At the r2SCAN level, Au<sub>2</sub>PdTa in P2<sub>1</sub>/m, No. 11 shows a net spin moment of 0.00 Bohr magnetons per atom.
According to r2SCAN, La2CoAl4Ge2 in I4/mmm has a net spin moment of 0.10 Bohr magnetons per atom.
At the r2SCAN level, Ni<sub>2</sub>PtRh<sub>6</sub> in C2/m, No. 12 shows a net spin moment of 0.47 Bohr magnetons per atom.
According to r2SCAN, Na<sub>3</sub>S<sub>6</sub>Sn<sub>2</sub>U in C2/m, No. 12 has a net spin moment of 0.00 Bohr magnetons per atom.